First-principles data

V_O near the a-HfO₂/a-SiO₂ interface, at a depth of 3.1 Å in amorphous SiO₂ from interface 1, 2-fold coordinated by Si
functional: TASK
remark: one site in one model; the same calculation in HSE06 missed its lab check
transition level above valence band of amorphous HfO2 (+2/0): 2.40 eV
transition level above valence band of amorphous HfO2 (0/-1): 4.79 eV
transition level above valence band of amorphous HfO2 (-1/-2): 5.30 eV

V_O near the a-HfO₂/a-Al₂O₃ interface, at a depth of 5.2 Å in amorphous HfO₂ from interface 2, 4-fold coordinated by Hf
functional: hybrid DFT (HSE06)
remark: one site in one model; the glass itself may hold the carrier; this method missed its lab check
transition level above valence band of amorphous HfO2 (0/-1): 4.87 eV
transition level below conduction band of amorphous HfO2 (0/-1): 0.68 eV
transition level above valence band of amorphous Al2O3 (0/-1): 4.61 eV
transition level below conduction band of amorphous Al2O3 (0/-1): 0.83 eV
transition level above valence band of amorphous HfO2 (-1/-2): 5.18 eV
transition level below conduction band of amorphous HfO2 (-1/-2): 0.37 eV